Computed values

dissociation of adsorbed CH2CHCCH2 into adsorbed CH2CCHCH and H on Ru(10-15) by harmonic transition-state theory on RPBE//rev-vdW-DF2 -> log10 of the rate constant of the forward reaction in s⁻¹ at 200 °C 8.4, log10 of the rate constant of the forward reaction in s⁻¹ at 300 °C 9.2, log10 of the rate constant of the forward reaction in s⁻¹ at 400 °C 9.8, log10 of the backward rate constant in site⁻¹ s⁻¹ at 300 °C and unit coverages 6.7